[DFT (LDA)] SnHfGeSiO8 (space group P2) (remark: doubtful): hole mass (harmonic mean over directions) = 2.083 m_e